Simulation summary

ScHOSe (space group P2₁/m), lattice parameters set to LuHOSe values; MS2; electron effective mass 1.25 electron masses
RbTaI₆ (space group R3̄m); PBEsol (remark: doubtful: it relaxed to a cell whose proportions differ from the given one's by over 8%); electron effective mass 0.83 electron masses
AgInSe2 (space group P42/m), -0.5% uniaxial strain along [100]; LAK; electron effective mass 0.42 electron masses
CsBiSSe (space group R3m), (0001)-plane biaxial strain: +0.8%; LDA; electron effective mass 0.19 electron masses